Sc₂Ir₃Si₅ (space group C2/c); r2SCAN meta-GGA; volume 15.6 Å³/atom
U4TiC3 (space group R-3m); r2SCAN meta-GGA; formation energy -0.35 eV/atom
PdBrCl (space group Pc); r2SCAN+rVV10; formation energy -0.55 eV/atom
CsKHg2I6 (space group C2221); DFT (PBE); formation energy -0.79 eV/atom